Computed values

the aqueous equilibrium [Cr(C2H8NO)(OH)(H2O)4]³⁺ + C2H7NO ⇌ [Cr(C2H7NO)(C2H8NO)(OH)(H2O)2]³⁺ + 2 H2O (ligand, in any protonation state: ethanolamine) was studied in r²SCAN-D4/SMD//B3LYP-D4 with 12 explicit outer waters (remark: the same calculation in ωB97M-V/SMD missed its lab check; the method's mean absolute error on like measurements is 2.9 log units), where its log10 of the complex formation constant at 25 °C equals 6.2.
Within LC-ωPBE-D3(BJ)/SMD//B3LYP-D4 with no outer waters, the complexation reaction [Sc(H2O)7]³⁺ + C6H4O2²⁻ = [Sc(C6H4O2)(H2O)4]⁺ + 3 H2O in water (ligand, in any protonation state: catecholate) (remark: the same calculation in ωB97M-V/SMD missed its lab check; the method's mean absolute error on like measurements is 10.4 log units) is found to have a log10 of the complex formation constant at 25 °C of 40.6.
the conversion of [Hg(C2H3N3)(H2O)5]²⁺ to [Hg(C2H3N3)2(H2O)3]²⁺ in water with uptake of one C2H3N3 and loss of 2 H2O (ligand, in any protonation state: 1,2,4-triazole) was studied in ωB97M-V/C-PCM//B3LYP-D4 with no outer waters (remark: the same calculation in ωB97M-V/SMD missed its lab check; a structure keeps a stray imaginary mode), where its log10 of the complex formation constant at 25 °C equals 5.7.
Within r²SCAN-D4/SMD//B3LYP-D4 with 12 explicit outer waters, the aqueous equilibrium [Sn(H2O)5]²⁺ + NH2OH ⇌ [Sn(NH2OH)(H2O)4]²⁺ + H2O (ligand, in any protonation state: hydroxylamine) (remark: the same calculation in ωB97M-V/SMD missed its lab check; the method's mean absolute error on like measurements is 2.9 log units) is found to have a log10 of the complex formation constant at 25 °C of 0.1.
the binding of I⁻ to [Pd(H2O)4]²⁺ in aqueous solution to form [PdI(H2O)3]⁺ and H2O was studied in LC-ωPBE-D3(BJ)/SMD//B3LYP-D4 with no outer waters (remark: the same calculation in ωB97M-V/SMD missed its lab check; the method's mean absolute error on like measurements is 10.4 log units), where its log10 of the complex formation constant at 25 °C equals 14.6.
the binding of the C2H4NO2⁻ anion to [Y(C2H4NO2)(H2O)6]²⁺ yielding [Y(C2H4NO2)2(H2O)4]⁺ + 2 H2O in water (ligand, in any protonation state: glycinate) was studied in ωB97M-V/C-PCM//B3LYP-D4 with no outer waters (remark: the same calculation in ωB97M-V/SMD missed its lab check), where its log10 of the complex formation constant at 25 °C equals 15.4.
Within LC-ωPBE-D3(BJ)/SMD//B3LYP-D4 with no outer waters, [Rh(H2O)6]^3+ + C2H3O2^- <=> [Rh(C2H3O2)(H2O)5]^2+ + H2O (aqueous) (ligand, in any protonation state: acetate) (remark: the same calculation in ωB97M-V/SMD missed its lab check; the method's mean absolute error on like measurements is 10.4 log units) is found to have a log10 of the complex formation constant at 25 °C of 17.6.
Within PBE0-D3(BJ)/SMD//B3LYP-D4 with no outer waters, the aqueous equilibrium [Pb(H2O)6]²⁺ + Br⁻ ⇌ [PbBr(H2O)4]⁺ + 2 H2O (remark: the same calculation in ωB97M-V/SMD missed its lab check; the method's mean absolute error on like measurements is 10.0 log units) is found to have a log10 of the complex formation constant at 25 °C of 8.9.
Within LC-ωPBE-D3(BJ)/SMD//B3LYP-D4 with no outer waters, the aqueous equilibrium [Mo(H2O)6]³⁺ + C2H3O2⁻ ⇌ [Mo(C2H3O2)(H2O)5]²⁺ + H2O (ligand, in any protonation state: acetate) (remark: the same calculation in ωB97M-V/SMD missed its lab check; the method's mean absolute error on like measurements is 10.4 log units) is found to have a log10 of the complex formation constant at 25 °C of 13.6.
Within r²SCAN-D4/SMD//B3LYP-D4 with no outer waters, the aqueous-phase ligand exchange [Sc(H2PO4)(H2O)5]²⁺ + H2PO4⁻ → [Sc(H2PO4)2(H2O)4]⁺ + H2O (ligand, in any protonation state: phosphate) (remark: the same calculation in ωB97M-V/SMD missed its lab check; the method's mean absolute error on like measurements is 10.1 log units) is found to have a log10 of the complex formation constant at 25 °C of 10.7.
the reaction [Au(NH2OH)(H2O)]⁺ + NH2OH ⇌ [Au(NH2OH)2]⁺ + H2O in aqueous solution (ligand, in any protonation state: hydroxylamine) was studied in ωB97M-V/SMD//B3LYP-D4 with no outer waters (remark: this method missed its lab check; the method's mean absolute error on like measurements is 9.3 log units), where its log10 of the complex formation constant at 25 °C equals 8.7 and its standard molar Gibbs energy of reaction at 25 °C equals -49.8 kJ mol⁻¹.
Within ωB97M-V/C-PCM//B3LYP-D4 with no outer waters, the conversion of [Pt(C2H7NO)(H2O)2]²⁺ to [Pt(C2H7NO)2]²⁺ in water with uptake of one C2H7NO and loss of 2 H2O (ligand, in any protonation state: ethanolamine) (remark: the same calculation in ωB97M-V/SMD missed its lab check) is found to have a log10 of the complex formation constant at 25 °C of 19.5.
the aqueous equilibrium [Ag(H2O)4]⁺ + C10H12N2O8⁴⁻ ⇌ [Ag(C10H12N2O8)(H2O)]³⁻ + 3 H2O (ligand, in any protonation state: ethylenediaminetetraacetate) was studied in ωB97M-V/SMD//B3LYP-D4 with 12 explicit outer waters (remark: this method missed its lab check; the method's mean absolute error on like measurements is 2.5 log units), where its log10 of the complex formation constant at 25 °C equals 16.6 and its standard molar Gibbs energy of reaction at 25 °C equals -94.9 kJ mol⁻¹.
Within ωB97M-V/SMD//B3LYP-D4 with 12 explicit outer waters, [Ce(H2O)8]^3+ + C2H3O3^- <=> [Ce(C2H3O3)(H2O)7]^2+ + H2O (aqueous) (ligand, in any protonation state: glycolate) (remark: this method missed its lab check; the method's mean absolute error on like measurements is 2.5 log units) is found to have a log10 of the complex formation constant at 25 °C of 2.7 and a standard molar Gibbs energy of reaction at 25 °C of -15.2 kJ mol⁻¹.
Within PBE0-D3(BJ)/SMD//B3LYP-D4 with 12 explicit outer waters, the aqueous equilibrium [V(H2O)6]³⁺ + C6H4O2²⁻ ⇌ [V(C6H4O2)(H2O)4]⁺ + 2 H2O (ligand, in any protonation state: catecholate) (remark: the same calculation in ωB97M-V/SMD missed its lab check; the method's mean absolute error on like measurements is 3.3 log units) is found to have a log10 of the complex formation constant at 25 °C of 24.1.
the formation of [Co(C3H4N2)2(H2O)4]³⁺ from [Co(C3H4N2)(H2O)5]³⁺ and C3H4N2 in water with loss of H2O (ligand, in any protonation state: pyrazole) was studied in ωB97M-V/C-PCM//B3LYP-D4 with no outer waters (remark: the same calculation in ωB97M-V/SMD missed its lab check), where its log10 of the complex formation constant at 25 °C equals 9.7.
the aqueous equilibrium [Fe(C3H2O4)2(H2O)2]⁻ + C3H2O4²⁻ ⇌ [Fe(C3H2O4)3]³⁻ + 2 H2O (ligand, in any protonation state: malonate) was studied in ωB97M-V/C-PCM//B3LYP-D4 with no outer waters (remark: the same calculation in ωB97M-V/SMD missed its lab check), where its log10 of the complex formation constant at 25 °C equals 17.4.
the aqueous equilibrium [Rh(NH3)2(H2O)4]³⁺ + NH3 ⇌ [Rh(NH3)3(H2O)3]³⁺ + H2O was studied in PBE0-D3(BJ)/SMD//B3LYP-D4 with no outer waters (remark: the same calculation in ωB97M-V/SMD missed its lab check; the method's mean absolute error on like measurements is 10.0 log units), where its log10 of the complex formation constant at 25 °C equals 13.4.
the reaction [GeCl(H2O)2]⁺ + Cl⁻ ⇌ [GeCl2(H2O)] + H2O in aqueous solution was studied in ωB97M-V/SMD//B3LYP-D4 with no outer waters (remark: this method missed its lab check; the method's mean absolute error on like measurements is 9.3 log units), where its log10 of the complex formation constant at 25 °C equals 11.7 and its standard molar Gibbs energy of reaction at 25 °C equals -67.0 kJ mol⁻¹.
Within r²SCAN-D4/SMD//B3LYP-D4 with 12 explicit outer waters, the conversion of [Pd(C2H7NO)(H2O)2]²⁺ to [Pd(C2H7NO)2]²⁺ in water with uptake of one C2H7NO and loss of 2 H2O (ligand, in any protonation state: ethanolamine) (remark: the same calculation in ωB97M-V/SMD missed its lab check; the method's mean absolute error on like measurements is 2.9 log units) is found to have a log10 of the complex formation constant at 25 °C of 10.4.
the conversion of [Ni(H2O)6]²⁺ to [Ni(C6H18N4)(H2O)2]²⁺ in water with uptake of one C6H18N4 and loss of 4 H2O (ligand, in any protonation state: triethylenetetramine) was studied in ωB97M-V/SMD//B3LYP-D4 with 12 explicit outer waters (remark: this method missed its lab check; the method's mean absolute error on like measurements is 2.5 log units), where its log10 of the complex formation constant at 25 °C equals 21.0 and its standard molar Gibbs energy of reaction at 25 °C equals -119.9 kJ mol⁻¹.
Within PBE0-D3(BJ)/SMD//B3LYP-D4 with 12 explicit outer waters, the reaction [Ag(C3H4N2)(H2O)2]⁺ + C3H4N2 ⇌ [Ag(C3H4N2)2]⁺ + 2 H2O in water (ligand, in any protonation state: pyrazole) (remark: the same calculation in ωB97M-V/SMD missed its lab check; the method's mean absolute error on like measurements is 3.3 log units) is found to have a log10 of the complex formation constant at 25 °C of 4.1.
the association of [Sn(C3H4N2)(H2O)3]²⁺ and C3H4N2 yielding [Sn(C3H4N2)2(H2O)3]²⁺ in aqueous medium (ligand, in any protonation state: pyrazole) was studied in LC-ωPBE-D3(BJ)/SMD//B3LYP-D4 with no outer waters (remark: the same calculation in ωB97M-V/SMD missed its lab check; the method's mean absolute error on like measurements is 10.4 log units), where its log10 of the complex formation constant at 25 °C equals 0.3.
the ligand exchange reaction [Pd(C3H4N2)(H2O)3]²⁺ + C3H4N2 → [Pd(C3H4N2)2(H2O)2]²⁺ + H2O in water (ligand, in any protonation state: pyrazole) was studied in PBE0-D3(BJ)/SMD//B3LYP-D4 with 12 explicit outer waters (remark: the same calculation in ωB97M-V/SMD missed its lab check; the method's mean absolute error on like measurements is 3.3 log units), where its log10 of the complex formation constant at 25 °C equals 9.3.
Within LC-ωPBE-D3(BJ)/SMD//B3LYP-D4 with no outer waters, the aqueous equilibrium [Hg(H2O)6]²⁺ + C6H5N3 ⇌ [Hg(C6H5N3)(H2O)5]²⁺ + H2O (ligand, in any protonation state: benzotriazole) (remark: the same calculation in ωB97M-V/SMD missed its lab check; the method's mean absolute error on like measurements is 10.4 log units) is found to have a log10 of the complex formation constant at 25 °C of 3.9.
the aqueous equilibrium [Cu(CN)2(H2O)]⁻ + CN⁻ ⇌ [Cu(CN)3]²⁻ + H2O (ligand, in any protonation state: cyanide) was studied in PBE0-D3(BJ)/SMD//B3LYP-D4 with no outer waters (remark: the same calculation in ωB97M-V/SMD missed its lab check; the method's mean absolute error on like measurements is 10.0 log units), where its log10 of the complex formation constant at 25 °C equals 8.0.
the aqueous equilibrium [Ce(H2O)9]⁴⁺ + SO4²⁻ ⇌ [Ce(SO4)(H2O)7]²⁺ + 2 H2O (ligand, in any protonation state: sulfate) was studied in ωB97M-V/SMD//B3LYP-D4 with 12 explicit outer waters (remark: this method missed its lab check; the method's mean absolute error on like measurements is 2.5 log units), where its log10 of the complex formation constant at 25 °C equals 5.7 and its standard molar Gibbs energy of reaction at 25 °C equals -32.8 kJ mol⁻¹.
the aqueous equilibrium [Ce(H2O)8]³⁺ + C8H4O4²⁻ ⇌ [Ce(C8H4O4)(H2O)8]⁺ (ligand, in any protonation state: phthalate) was studied in PBE0-D3(BJ)/SMD//B3LYP-D4 with 12 explicit outer waters (remark: the same calculation in ωB97M-V/SMD missed its lab check; the method's mean absolute error on like measurements is 3.3 log units), where its log10 of the complex formation constant at 25 °C equals 6.1.
Within r²SCAN-D4/SMD//B3LYP-D4 with no outer waters, [Ce(H2O)8]^3+ + C7H5O2^- <=> [Ce(C7H5O2)(H2O)7]^2+ + H2O (aqueous) (ligand, in any protonation state: benzoate) (remark: the same calculation in ωB97M-V/SMD missed its lab check; the method's mean absolute error on like measurements is 10.1 log units; Ce's f orbital was held fixed, which can move it by several kJ/mol) is found to have a log10 of the complex formation constant at 25 °C of 7.7.
[Mo(H2O)6]³⁺(aq) + HPO4²⁻(aq) ⇌ [Mo(HPO4)(H2O)5]⁺(aq) + H2O (ligand, in any protonation state: phosphate) was studied in r²SCAN-D4/SMD//B3LYP-D4 with no outer waters (remark: the same calculation in ωB97M-V/SMD missed its lab check; the method's mean absolute error on like measurements is 10.1 log units), where its log10 of the complex formation constant at 25 °C equals 25.7.
Within r²SCAN-D4/SMD//B3LYP-D4 with 12 explicit outer waters, the binding of I⁻ to [FeI(H2O)5]²⁺ in aqueous solution to form [FeI2(H2O)4]⁺ and H2O (remark: the same calculation in ωB97M-V/SMD missed its lab check; the method's mean absolute error on like measurements is 2.9 log units) is found to have a log10 of the complex formation constant at 25 °C of -4.5.
the complex-formation equilibrium Y(C6H4O2)(H2O)7⁺ + C6H4O2²⁻ = Y(C6H4O2)2(H2O)4⁻ + 3 H2O in aqueous medium (ligand, in any protonation state: catecholate) was studied in ωB97M-V/SMD//B3LYP-D4 with no outer waters (remark: this method missed its lab check; the method's mean absolute error on like measurements is 9.3 log units), where its log10 of the complex formation constant at 25 °C equals 22.1 and its standard molar Gibbs energy of reaction at 25 °C equals -126.0 kJ mol⁻¹.